Computed values

PBEsol predicts that Ga3PAs2 (No. 156) has a computed VBM–CBM gap of 0.45 eV.